{"formula": "GaAl3N3As", "sg": "P3m1", "case": "(11-20) surface, 4.9 Å film", "xc": "r2SCAN+D3(BJ)-ATM", "electron affinity χ [eV]": 3.82}
{"formula": "Mo1 P1", "sg": "P3m1", "xc": "N12", "near-Fermi-level density of states (DOS, window half-width ≈ 0.4 eV) [states/eV per atom]": 0.430}
{"formula": "Al2 O5 Sn1", "sg": "Cmcm", "case": "substitutional vanadium on the tin site, 1 in 6", "xc": "rMS-RPBEl", "net magnetic moment of the simulation cell (spin only) [Bohr magnetons]": 0.998, "largest atomic spin magnetic moment [Bohr magnetons]": 0.991}
{"formula": "Fe6 Ge4 Zr1(0001) slab", "sg": "R3̄m", "case": "6.6 Å film", "xc": "LDA", "remark": "not the ground state", "largest atomic spin magnetic moment [Bohr magnetons]": 2.662}
{"formula": "Ce1 Sn1(101̄0) slab", "sg": "P6₃/mmc", "case": "7.5 Å film", "xc": "HSE06", "remark": "doubtful: the gap is so narrow that the bands may be crossed or inverted", "computed lowest direct band-gap energy E_dir [eV]": 0.050}
{"formula": "Cs1 H6 Li2 N3", "sg": "Cmcm", "case": "substitutional germanium on the nitrogen site (5-fold site), 1 in 12", "xc": "LAK", "net magnetic moment of the simulation cell (spin only) [Bohr magnetons]": 1, "largest atomic spin magnetic moment [Bohr magnetons]": 0.346}
{"formula": "Ni1 Ru5(101̄0) slab", "sg": "R32", "case": "5.3 Å film", "xc": "BEEF-vdW", "near-Fermi-level density of states (DOS, window half-width ≈ 0.2 eV) [states/eV per atom]": 1.658}
{"formula": "Cu3 Ni2 Y2", "sg": "C2/m", "xc": "PBEsol", "θD from elastic constants [K]": 301.6}
{"formula": "Hf1 Se5 Ta1 Te1 Zr1", "sg": "Cm", "xc": "PET-OMat-S (machine-learned potential)", "remark": "doubtful: it includes the strain energy of another functional's geometry", "ΔE_mix vs. Cm HfZrTaTe₆ and Cm HfZrTaSe₆ [meV atom⁻¹]": 7.261}
{"formula": "Cr3 Mn3 O8", "sg": "C2/m", "xc": "HSE06", "remark": "not the ground state", "computed width of the largest electronic gap close to EF [eV]": 2.100, "computed occupied-unoccupied gap [eV]": 2.100, "largest atomic spin magnetic moment [Bohr magnetons]": 4.240}
{"formula": "Cd2 Pb4 Sn1 Te7", "sg": "Cm", "case": "substitutional gallium on the lead site (site 2 of 4), 1 in 12", "xc": "r2SCAN", "computed occupied-unoccupied gap [eV]": 0.000}
{"formula": "Hf1 Te4 Ti1", "sg": "Imma", "case": "substitutional indium on the hafnium site, 1 in 4", "xc": "HISS", "near-Fermi-level density of states (DOS, window half-width ≈ 0.4 eV) [states/eV per atom]": 0.174}